Calculated properties

r2SCAN gives FeMg₂EuH₈ [#164] a shear modulus of 51.5 GPa and a Young's modulus of 119 GPa.
PBE predicts that Mg₄GdCa₃ [#229] has a shear modulus of 19 GPa and a Young's modulus of 46 GPa.